Calculated properties

Formula & Space group & Case & Method & Remark & Isotropic ²⁷Al hyperfine coupling a [MHz] & Axial ²⁷Al hyperfine coupling b (A∥ = a + 2b) [MHz] \\
\hline
α-alumina & R3̄c & vanadium atom occupying an Al lattice site, charge -1, spin 3/2, about C3 symmetry, nucleus: Al with 6 O at 1.88 to 1.96 Å, 2.63 Å from the atom with the most spin & hybrid DFT (HSE06) & the isotropic part lacks core polarization & -1.98 & 0.99 \\